{"formula": "InAuSb2", "sg": "P3m1", "case": "(11-20) surface, 8.6 Å film", "xc": "DFT (PBEsol)", "average nearest-neighbor distance ⟨dNN⟩ [angstrom]": 2.689, "distance between the top and bottom atomic planes of the slab [angstrom]": 7.809, "shortest interatomic distance [angstrom]": 2.645}
{"formula": "HfZrN2", "sg": "C2/m", "case": "(010) surface, 6.4 Å film", "xc": "DFT (PBE)", "WF [eV]": 3.81}
{"formula": "zinc-blende GaP", "sg": "F-43m", "case": "Te substituting for P, 1 in 27", "xc": "r2SCAN meta-GGA", "substitution energy E_sub [eV]": 1.83}
{"formula": "Al6WTi", "sg": "P4/mmm", "case": "Nb at the Ti position (Nb_Ti), 1 in 4", "xc": "r2SCAN meta-GGA", "remark": "doubtful: it includes the strain energy of another functional's geometry", "substitution energy E_sub [eV]": -0.08}
{"formula": "Cr2F3Cl3", "case": "freestanding sheet", "xc": "HSE06 hybrid DFT", "remark": "doubtful", "electron affinity [eV]": 4.21}
{"formula": "Ag2GeS3 (010)", "sg": "Cmc2_1", "case": "3.5 Å film", "xc": "DFT (PBE)", "average nearest-neighbor distance ⟨dNN⟩ [angstrom]": 2.272, "distance between the top and bottom atomic planes of the slab [angstrom]": 1.926, "shortest interatomic distance [angstrom]": 2.165}
{"formula": "PbGeO4", "sg": "Cmmm", "case": "neutral O vacancy (4-fold site), 24-atom cell, from the pure elements", "xc": "DFT (PBE)", "remark": "doubtful", "formation enthalpy [eV]": 0.96}
{"formula": "ZrN (10-10)", "sg": "P6_3/mmc", "case": "8.2 Å film", "xc": "WC", "remark": "doubtful: it includes the strain energy of another functional's geometry", "specific surface energy [J m-2]": 2.35}